Calculations on the aqueous species Rh(SO<sub>4</sub>)(H<sub>2</sub>O)<sub>5</sub>⁺ (octahedral, singlet, ligand bound by 1 sulfuryl O; ligand, in any protonation state: sulfate) with B3LYP-D4/C-PCM with 12 explicit outer waters yield a mean bond length from Rh to the ligand's sulfuryl O of 2.026 Å, an average Rh–O<sub>w</sub> bond distance of 2.054 Å, a number of H-bonds donated by the solute to the outer waters of 8 and a number of HOH···solute hydrogen bonds from the outer waters of 3.